Simulation summary

- SiH3N(CH3)2 adsorbed on Ni/Si-terminated NiSi(111) precovered with 7.8 Ni per nm², 1.16 nm² cell: r2SCAN+rVV10//rev-vdW-DF2 (remark: the same calculation in rev-vdW-DF2 missed its lab check on clean surfaces; an adsorbed state may be short-lived; it may split as it lands) surface binding energy of the adsorbate, Eb (negative if bound) -2.81 eV
- CH3 adsorbed on Al-terminated D023-ZrAl3(110): RPBE//rev-vdW-DF2 (remark: the same calculation in rev-vdW-DF2 missed its lab check) surface binding energy of the adsorbate, Eb (negative if bound) -1.84 eV, ΔEf [CH4(g)/H2(g) reference] 0.53 eV
- SiH3N(CH3)2 on Si-terminated IrSi(011) (cell axes b < a < c) pre-covered with 19.1 Ir/nm², slab cell with a surface area of 1.57 nm²: rev-vdW-DF2 (remark: this method missed its lab check on clean surfaces; it may split as it lands) surface binding energy of the adsorbate, Eb (negative if bound) -1.62 eV
- O2 adsorbed on the clean Ni(100) surface, molecularly adsorbed at 1.04 per nm²: rev-vdW-DF2 (remark: the same calculation in r2SCAN+rVV10 missed its lab check; at best metastable, as a reacted form is lower in r2SCAN+rVV10) adsorption energy, negative when adsorption is favourable -1.05 eV
- SiMe3(NHSiMe3) adsorbed on GaN(0001), with OH on three in four of the top Ga atoms and H2O on the rest, molecularly adsorbed at 0.95 per nm²: RPBE-D3//r2SCAN+rVV10 (remark: not checked against measurements; the slab has an unscreened polarization field; the surface is metastable, as it has a lower form) adsorption energy, negative when adsorption is favourable -0.59 eV
- trisilylamine adsorbed on hydroxylated monoclinic HfO2(001), with 7.6 bridging OH per nm², coverage 0.95 per nm², intact: HSE06-D3//r2SCAN+rVV10 (remark: not checked against measurements) adsorption energy, negative when adsorption is favourable -1.28 eV
- EtSH adsorbed on Ge(111), with one Cl on each top Ge atom, coverage 0.80 per nm², intact: HSE06-D3//r2SCAN+rVV10 (remark: not checked against measurements) adsorption energy, negative when adsorption is favourable -0.29 eV
- SiH2Cl2 adsorbed on the PF3-precovered Si-terminated Mo3Si(110) surface (3.7 PF3/nm²), slab cell with a surface area of 1.35 nm²: RPBE//rev-vdW-DF2 (remark: the same calculation in rev-vdW-DF2 missed its lab check on clean surfaces; the layer rearranges into a higher form than its reference, and a lower one may exist; an adsorbed state may be short-lived) surface binding energy of the adsorbate, Eb (negative if bound) 0.57 eV, change in E_ads with respect to the pristine surface (positive = less strongly bound) 1.34 eV
- SiHCl3 adsorbed on Si-terminated MnP-type RhSi(011) (axes b < a < c) precovered with 3.8 CH2CHCH2 per nm², 1.58 nm² cell: RPBE//rev-vdW-DF2 (remark: the same calculation in rev-vdW-DF2 missed its lab check on clean surfaces; the layer has a lower arrangement that the search missed) surface binding energy of the adsorbate, Eb (negative if bound) -0.02 eV
- H2O2 adsorbed on the clean Pd(111) surface, molecularly adsorbed at 0.95 per nm²: RPBE (remark: the same calculation in r2SCAN+rVV10 missed its lab check; at best metastable, as a reacted form is lower in r2SCAN+rVV10) adsorption energy, negative when adsorption is favourable -0.06 eV
- AlH2(acac)/Al-terminated Ni2Al3(10-11), acac: acetylacetonate: r2SCAN+rVV10//rev-vdW-DF2 (remark: the same calculation in rev-vdW-DF2 missed its lab check; a bond is so stretched that an adsorbate may be little more than its pieces) surface binding energy of the adsorbate, Eb (negative if bound) -3.29 eV, reaction energy to form it from solid aluminum and gaseous CH4, H2O and H2 1.64 eV
- CH4 adsorbed on Si(111), with one OH on each top Si atom, coverage 0.87 per nm², intact: rev-vdW-DF2//r2SCAN+rVV10 (remark: not checked against measurements; an idealized termination) adsorption energy, negative when adsorption is favourable -0.12 eV
- Al(C2H5)2(dmap) adsorbed on Al-terminated NiAl(100), dmap: 1-dimethylamino-2-propoxide: rev-vdW-DF2 (remark: this method missed its lab check) surface binding energy of the adsorbate, Eb (negative if bound) -2.31 eV, formation energy relative to Al(s), CH4(g), H2O(g), NH3(g) and H2(g) 3.48 eV
- N2H4 adsorbed on Ru(10-15) precovered with 2.2 tmm per nm², 1.35 nm² cell, tmm: trimethylenemethane: optB88-vdW//rev-vdW-DF2 (remark: the same calculation in rev-vdW-DF2 missed its lab check on clean surfaces; the layer rearranges into a lower form than its reference; the layer has a lower arrangement that the search missed; the search may have missed a lower arrangement of the layer) surface binding energy of the adsorbate, Eb (negative if bound) -1.82 eV
- adsorbed Al(CH3)3 on Rh(211) bearing 1.7 preadsorbed 1,1,1,5,5,5-hexafluoroacetylacetonate (hfac) groups per nm², 1.78 nm² cell, hfac: hexafluoroacetylacetonate: rev-vdW-DF2 (remark: this method missed its lab check on clean surfaces; the layer rearranges into a higher form than its reference, and a lower one may exist; an adsorbed state may be short-lived; it may split as it lands; the layer has a lower arrangement that the search missed; the search may have missed a lower arrangement of the layer) surface binding energy of the adsorbate, Eb (negative if bound) -2.29 eV
- Cl* on Si-terminated NiSi2(111) pre-covered with 9.5 Cl nm⁻², slab cell with a surface area of 1.15 nm²: rev-vdW-DF2 (remark: this method missed its lab check on clean surfaces; the surface itself rearranges) surface binding energy of the adsorbate, Eb (negative if bound) -2.50 eV, change in E_ads with respect to the pristine surface (positive = less strongly bound) 1.07 eV
- MoH2Cp2 adsorbed on Mo/Si-terminated tetragonal MoSi2(110): r2SCAN+rVV10//rev-vdW-DF2 (remark: the same calculation in rev-vdW-DF2 missed its lab check) surface binding energy of the adsorbate, Eb (negative if bound) -2.84 eV, E_f [reference phases: Mo(s), CH4(g), H2(g)] 10.33 eV
- CO adsorbed on Si-terminated HfSi(210) (axes b < c < a): optB88-vdW//rev-vdW-DF2 (remark: the same calculation in rev-vdW-DF2 missed its lab check) surface binding energy of the adsorbate, Eb (negative if bound) -1.39 eV, formation energy E_f with respect to gaseous CH4, H2O and H2 1.24 eV
- O2 on CO-precovered Ir(111) (7.8 CO/nm²), slab cell with a surface area of 1.03 nm²: optB88-vdW//rev-vdW-DF2 (remark: the same calculation in rev-vdW-DF2 missed its lab check on clean surfaces) surface binding energy of the adsorbate, Eb (negative if bound) -1.34 eV, change in E_ads with respect to the pristine surface (positive = less strongly bound) 0.27 eV
- ZrCl4 adsorbed on a β-Si3N4(10-10) surface terminated with 4.5 NH2 nm⁻² and 4.5 NH nm⁻², molecularly adsorbed at 0.76 per nm²: RPBE-D3//r2SCAN+rVV10 (remark: not checked against measurements) adsorption energy, negative when adsorption is favourable -1.88 eV
- WF6 on the bare GaSb(110) surface, molecularly adsorbed at 0.63 per nm²: rev-vdW-DF2//r2SCAN+rVV10 (remark: the same calculation in r2SCAN+rVV10 missed its lab check; the gap nearly closes, so it's sensitive to the cell and method) adsorption energy, negative when adsorption is favourable -0.38 eV
- Co(CO)3(NO) on Al/Co-terminated CoAl(110) with 4.4 preadsorbed H atoms/nm², slab cell with a surface area of 0.91 nm²: optB88-vdW//rev-vdW-DF2 (remark: the same calculation in rev-vdW-DF2 missed its lab check on clean surfaces) surface binding energy of the adsorbate, Eb (negative if bound) -2.91 eV
- atomic I adsorbed on Ni-terminated δ-Ni2Si(100) (axes b < a < c) precovered with 15.3 Si per nm², slab cell with a surface area of 1.05 nm²: rev-vdW-DF2 (remark: this method missed its lab check on clean surfaces) surface binding energy of the adsorbate, Eb (negative if bound) -2.55 eV, change in E_ads with respect to the pristine surface (positive = less strongly bound) 0.56 eV
- Al(CH3)3 adsorbed on Cl-precovered Mo(110) with 8.0 Cl atoms per nm², slab cell with a surface area of 1.12 nm²: RPBE//rev-vdW-DF2 (remark: the same calculation in rev-vdW-DF2 missed its lab check on clean surfaces) surface binding energy of the adsorbate, Eb (negative if bound) 0.22 eV
- SiH3Cl on Si-terminated CoSi2(111) with 9.9 Cl atoms per nm² preadsorbed, slab cell with a surface area of 1.12 nm²: optB88-vdW//rev-vdW-DF2 (remark: the same calculation in rev-vdW-DF2 missed its lab check on clean surfaces; the surface itself rearranges; the layer has a lower arrangement that the search missed; may include a further rebuilding of the surface) surface binding energy of the adsorbate, Eb (negative if bound) -0.35 eV, change in E_ads with respect to the pristine surface (positive = less strongly bound) 0.01 eV
- HBr adsorbed on AlN(10-10), with one NH2 on each top Al and one H on each top N, coverage 1.08 per nm², intact: r2SCAN+rVV10 (remark: not checked against measurements; at best metastable, as a reacted form is lower in r2SCAN+rVV10) adsorption energy, negative when adsorption is favourable -0.24 eV
- Mo(CO)6 adsorbed on α-cristobalite SiO2(101) with 4.9 Si-CH3 per nm², molecularly adsorbed at 0.61 per nm²: RPA+rSE@PBEsol//r2SCAN+rVV10 (remark: not checked against measurements) adsorption energy, negative when adsorption is favourable -0.37 eV
- Al(CH3CH(CH2)CH3)2(Me-amd) adsorbed on Al/Ru-terminated RuAl(110), Me-amd: N,N'-dimethylacetamidinate: RPBE//rev-vdW-DF2 (remark: the same calculation in rev-vdW-DF2 missed its lab check) surface binding energy of the adsorbate, Eb (negative if bound) 0.33 eV, reaction energy to form it from solid aluminum and gaseous CH4, NH3 and H2 11.16 eV